{"compound": "Hf2NiSi3", "space_group": "Fmmm", "system": "Sn substituting for Si (site 1 of 2), 1 in 18", "method": "HSE06", "density of states within about 0.4 eV of the Fermi level [states/eV per atom]": 0.200}
{"compound": "hexagonal YPd6Ga4", "space_group": "P-6m2", "system": "Hg_Ga center (9-fold site), substituted fraction x = 1/12", "method": "AM05", "density of states within about 0.4 eV of the Fermi level [states/eV per atom]": 0.408}